Compound  Space group  Theory  Result
CaBeSi2  Cmcm  vdW-DF-cx  mass per unit volume 2.62 g/cc; total DOS at the Fermi energy 0.22 per eV per atom
Rb2CuVS4  Fddd  r2SCAN+rVV10  mass per unit volume 3.32 g/cc; formation energy with respect to competing phases -22 meV atom⁻¹; E_coh 4.09 eV per atom
WRe3AlB4  Imm2  r2SCAN  mass per unit volume 14.41 g/cc; formation energy with respect to competing phases 175 meV atom⁻¹; E_coh 6.78 eV per atom; total DOS at the Fermi energy 0.31 per eV per atom
Na3TlF6  P-3c1  r2SCAN  mass per unit volume 4.47 g/cc; E_coh 3.66 eV per atom